Computed values

Calculations on the gas-phase reaction Si(CH3)3(NHSi(CH3)3) + SiH3NHSiH3 → Si(CH3)3(N(SiH3)2) + Si(CH3)3(NH2) (second reactant: a molecular model of an imide bridge; surface modeled: silicon nitride) with transition-state theory with Eckart tunneling on ωB97M-V//ωB97X-D3(BJ) (remark: not checked against measurements) yield a decadic logarithm of the reaction rate constant in cm³ per molecule per second at 100 °C in the high-pressure limit of -36.8, a decadic logarithm of the reaction rate constant in cm³ per molecule per second at 200 °C in the high-pressure limit of -32.7, a decadic logarithm of the reaction rate constant in cm³ per molecule per second at 300 °C in the high-pressure limit of -30.0 and a decadic logarithm of the reaction rate constant in cm³ per molecule per second at 400 °C in the high-pressure limit of -28.0.

Calculations on the gas-phase ligand exchange MoF6 + SiH2Cl2 → MoHF5 + SiHCl2F with transition-state theory with Eckart tunneling on r²SCAN-D4//ωB97X-D3(BJ) (remark: not checked against measurements) yield a decadic logarithm of the reaction rate constant in cm³ per molecule per second at 100 °C in the high-pressure limit of -25.9, a decadic logarithm of the reaction rate constant in cm³ per molecule per second at 200 °C in the high-pressure limit of -23.6, a decadic logarithm of the reaction rate constant in cm³ per molecule per second at 300 °C in the high-pressure limit of -22.1 and a decadic logarithm of the reaction rate constant in cm³ per molecule per second at 400 °C in the high-pressure limit of -21.0.

Calculations on the gas-phase conversion of MoO2Cl2 to MoO2(HCOO)Cl via protonolysis by HCOOH with release of HCl with transition-state theory with Eckart tunneling on CCSD(T)//ωB97X-D3(BJ) (remark: the same calculation in ωB97M-V missed its lab check on rates; its basis overbinds saddles with such heavy atoms, so the barrier is probably too low) yield a decadic logarithm of the reaction rate constant in cm³ per molecule per second at 100 °C in the high-pressure limit of -18.6, a decadic logarithm of the reaction rate constant in cm³ per molecule per second at 200 °C in the high-pressure limit of -17.7, a decadic logarithm of the reaction rate constant in cm³ per molecule per second at 300 °C in the high-pressure limit of -17.2 and a decadic logarithm of the reaction rate constant in cm³ per molecule per second at 400 °C in the high-pressure limit of -16.7.

Calculations on the gas-phase reaction NH3 + Si(CH3)(OSiH3)3 → CH4 + Si(NH2)(OSiH3)3 (second reactant: a molecular model of a methyl; surface modeled: a low-k organosilicate) with transition-state theory with Eckart tunneling on PBE0-D3(BJ)//ωB97X-D3(BJ) (remark: not checked against measurements) yield a decadic logarithm of the reaction rate constant in cm³ per molecule per second at 100 °C in the high-pressure limit of -40.8, a decadic logarithm of the reaction rate constant in cm³ per molecule per second at 200 °C in the high-pressure limit of -35.1, a decadic logarithm of the reaction rate constant in cm³ per molecule per second at 300 °C in the high-pressure limit of -31.3 and a decadic logarithm of the reaction rate constant in cm³ per molecule per second at 400 °C in the high-pressure limit of -28.5.